DFT results

La2AgZn3 (P-6m2) by PET-OMAD-S (machine-learned potential) (remark: doubtful: it relaxed to a cell whose proportions differ from the given one's by over 8%) → bulk modulus 56 GPa
Zn$_{2}$Sn$_{2}$AsBi$_{3}$ (C2) by SevenNet-l3i5 (machine-learned potential) → bulk modulus 38 GPa
Bi$_{2}$Sb$_{2}$S$_{3}$Te$_{3}$ (R$\bar{3}$m) by DFT (LDA) → bulk modulus 47 GPa
MgCdZnSe$_{2}$S (C2) by PET-OMAD-S (machine-learned potential) → bulk modulus 55 GPa
In$_{6}$N$_{5}$P (P31m) by DFT-PBEsol → bulk modulus 119 GPa
AuN2Te (P-1) by HSE06+D3(BJ) → bulk modulus 11 GPa
Ca2RhPt3 (R-3m) by DFT-HSE06 → bulk modulus 144 GPa
Pb$_{5}$SeTe$_{4}$ (R$\bar{3}$m) by DFT-PBEsol → bulk modulus 46 GPa
V2MoAl (Ama2) by PET-MAD-S 1.6 (machine-learned potential) → bulk modulus 166 GPa
CuPbGeAs$_{3}$ (P1) by MACE-MPA-0 (machine-learned potential) → bulk modulus 50 GPa
AgNaCdSiS$_{4}$ (I$\bar{4}$) by MACE-MPA-0 (machine-learned potential) → bulk modulus 45 GPa
In$_{4}$GaP$_{3}$Sb$_{2}$ (R3m) by PET-OMAD-S (machine-learned potential) → bulk modulus 53 GPa
AgCu$_{2}$Al$_{4}$ (Cmmm) by PET-OMat-S (machine-learned potential) → bulk modulus 94 GPa
La$_{2}$PdGe (Amm2) by DFT-PBEsol → bulk modulus 64 GPa
Cu$_{2}$GeS$_{3}$ (copper germanium sulphide) (Cmc2$_{1}$) by DFT-PBEsol → bulk modulus 86 GPa
WRu$_{2}$Ni (P4/mmm) by DFT-PBEsol → bulk modulus 318 GPa
Sc$_{4}$AuZn$_{3}$ (P4/mmm) by DFT-PBEsol → bulk modulus 92 GPa
HgZn$_{3}$S$_{3}$Se (P3m1) by DFT-PBEsol → bulk modulus 69 GPa
TaV2Ga (P4/mmm) by DFT-PBEsol → bulk modulus 185 GPa
NaLuRuH6 (F-43m) by DFT-PBEsol → bulk modulus 76 GPa
ZrTeS$_{4}$ (P2/m) by rev-vdW-DF2 → bulk modulus 34 GPa
CdCN$_{2}$ (cadmium carbodiimide) (R$\bar{3}$m) by DFT-PBEsol → bulk modulus 98 GPa
RuCu (Amm2) by DFT-PBEsol → bulk modulus 247 GPa
HfZr2S4Se2 (P-3m1) by rVV10 → bulk modulus 38 GPa
Ba$_{3}$Hf$_{2}$ZrO$_{9}$ (P$\bar{3}$m1) by SevenNet-0 (machine-learned potential) → bulk modulus 159 GPa
Ta$_{2}$NbSi$_{6}$ (C222) by DFT-PBEsol → bulk modulus 194 GPa
BaScAu2Ga2 (P-3m1) by DFT-HSE06 → bulk modulus 68 GPa
Pb2AlTaO6 (Fm-3m) by SevenNet-l3i5 (machine-learned potential) → bulk modulus 177 GPa
AlSc$_{3}$GaN$_{5}$ (R3m) by PET-OMat-S (machine-learned potential) → bulk modulus 197 GPa
MgZn$_{7}$S$_{4}$Se$_{4}$ (P3m1) by PET-OMat-S (machine-learned potential) → bulk modulus 60 GPa
InAlB$_{2}$N$_{4}$ (Pm) by DFT-PBEsol → bulk modulus 237 GPa
Cu2Ni2AsP (P4mm) by PET-OMat-S (machine-learned potential) → bulk modulus 134 GPa